Calculated properties

According to r²SCAN, the (21-34) facet of indium chromium oxide In3CrO6 (R-3) has an ionization energy of 4.6 eV. According to r2SCAN+U+rVV10, inverse trirutile Cr2WO6 has a theoretical density of 6.86 g/cm³ and an energy above the convex hull of competing phases of -28 meV atom⁻¹. Experimentally, it has a density of 6680 kg/m³. At the G0W0 from HSE06 with spin-orbit coupling level, K2SiAs2 (Ibam) shows a signed inversion gap at the G0W0 level (negative when bands are inverted) of 2.76 eV and an energy margin of the topological classification (G0W0) of 2.76 eV. According to the RPA on the bulk modulus (on r2SCAN's orbitals), BaZnO2 (barium zincate) (P3_121) has a bulk modulus K calculated within the RPA of 97.5 GPa. At the diffusion Monte Carlo on cohesion (with LDA's fixed nodes, against r2SCAN) level, the calcium beryllium nitride Ca2BeN2 (I4/mmm) shows a cohesive energy correction ΔE_coh from diffusion quantum Monte Carlo of -0.22 eV per atom. At the r2SCAN+rVV10 level, InSiS3 (P-31m) shows an incompressibility of 36 GPa. At the r²SCAN level, Mg2RuGa3 intermetallic (P6_3/mmc) shows a theoretical density of 6.01 g/cm³, an energy above the convex hull of competing phases of 48 meV atom⁻¹, a cohesive energy of the solid of 3.33 eV per atom and a density of states at the Fermi level of 0.49 per eV per atom. At the r²SCAN level, Sr3N2 (Ia-3) shows a theoretical density of 4.20 g/cm³, an energy above the convex hull of competing phases of 20 meV atom⁻¹ and a cohesive energy of the solid of 3.65 eV per atom. According to r²SCAN, the titanium chromium gallium germanide Ti3CrGaGe3 (P-31m) has a magnetic moment per atom of 0.0 Bohr magnetons per atom. According to r²SCAN, BaAg2In5 intermetallic (Immm) has a magnetic moment per atom of 0.0 Bohr magnetons per atom. At the PBEsol level, the iron tin carbide Fe3SnC (Pm-3m) shows a formation energy of 0.0 eV per atom. At the PBEsol level, ZrTaN (P4/nmm) shows a formation energy of -1.3 eV per atom.